amorphous Co35Al65, melt-quenched, begun with parallel moments | PBEsol (remark: a learned potential made the glass) | rough relative contribution of cobalt to the PDOS at the Fermi level: 91 % | rough relative contribution of aluminum to the PDOS at the Fermi level: 9 %
W (wolfram) [Im-3m], randomly placed Ag atoms on W sites, 6.0 defects per 100 lattice sites | r2SCAN on PBEsol geometries | approximate relative contribution of tungsten to the PDOS at EF: 96 % | approximate relative contribution of silver to the PDOS at EF: 4 %